Calculated properties

With r²SCAN, we obtain for CaSn₄ (I4/mmm, tetragonal) a volume of 30.5 Å³ per atom.

With r2SCAN+SOC, we obtain for ordered Ba₂Sb₀.₅As₀.₅ (Cmcm, orthorhombic) a volume of 41.1 Å³ per atom.